r²SCAN + SOC run on MnZn2AgS4 (space group I-42m, tetragonal) finished: m_orb(Mn) for M ∥ c = 0.004 μ_B, manganese orbital moment m_orb for S ∥ a = -0.003 μ_B
r²SCAN run on Au6Pd12Hf (space group R-3, rhombohedral), 197Au Mössbauer effect finished: quadrupole splitting (QS) at the Au site = -0.19 mm/s, main component Vzz of the EFG tensor at Au = -1.59 ×10²¹ V/m², electric field gradient asymmetry η at the gold nucleus = 0.91
r²SCAN+rVV10 run on Bi2Au (space group P-3m1, trigonal) finished: main component Vzz of the EFG tensor at Au = 6.82 ×10²¹ V/m², electric field gradient asymmetry η at the gold nucleus = 0.00, Au NQCC (absolute value) = 90.1 MHz, max. NQR freq. (Au) = 45.1 MHz
r²SCAN + SOC run on Bi2EuCa2 (space group P-3m1, trigonal) finished: m_orb(Eu) for M ∥ c = -0.037 μ_B, m_orb(Bi) for M ∥ c = 0.006 μ_B, bismuth orbital moment m_orb for S ∥ a = 0.006 μ_B
r²SCAN run on AuHfLaAs3 (space group P21/m, monoclinic) finished: main component Vzz of the EFG tensor at Au = 14.3 ×10²¹ V/m², electric field gradient asymmetry η at the gold nucleus = 0.00, Au NQCC (absolute value) = 189 MHz, max. NQR freq. (Au) = 94.4 MHz
r²SCAN + SOC run on Sn6Fe6Zr (space group P6/mmm, hexagonal) finished: m_orb(Fe) for M ∥ c = 0.073 μ_B, iron orbital moment m_orb for S ∥ a = 0.078 μ_B
r²SCAN + SOC run on Ti3O3N2 (space group Cm, monoclinic) finished: intrinsic conductivity normalised by the scattering time τ along the axis of highest σ at 900 K = 0.00015 ×10¹⁸ per Ω m s, σ2/τ (undoped, 900 K) = 3.1e-05 ×10¹⁸ per Ω m s, σ/τ (no doping, third principal direction, T = 900 K) = 1.2e-05 ×10¹⁸ per Ω m s
r²SCAN+rVV10 run on Rb2Au2P2S6 (space group C2/m), 197Au Mössbauer spectrum finished: quadrupole splitting (QS) at the Au site = -5.55 mm/s, main component Vzz of the EFG tensor at Au = -52.3 ×10²¹ V/m², electric field gradient asymmetry η at the gold nucleus = 0.06
r²SCAN run on Gd2Ir2Cu (space group Immm) finished: Ir NQCC (absolute value) = 677 MHz, max. NQR freq. (Ir) = 377 MHz
r²SCAN+U shifted to the HSE06 gap run on NiNaRb2F6 (space group I4/mmm, tetragonal) finished: optical anisotropy Δn in the long-wavelength limit = 0.076, birefringence value (Δn) at λ = 589 nm = 0.083
r²SCAN run on VCuAgO4 (space group I-4, tetragonal) finished: rms displacement of Ag along c at 298 K = 0.178 angstrom, u_rms,⊥c(Ag, 298 K) = 0.112 angstrom, rms displacement of Cu along c at 298 K = 0.141 angstrom, u_rms,⊥c(Cu, 298 K) = 0.094 angstrom, rms displacement of V along c at 298 K = 0.127 angstrom, u_rms,⊥c(V, 298 K) = 0.087 angstrom
r²SCAN+rVV10 run on LaSbSe (space group P4/nmm, tetragonal) finished: lowest plasmon energy ħω_pl = 14.56 eV, T_vis of a 10 nm film = 53 %, spectral width of the hyperbolic regime = 0.67 eV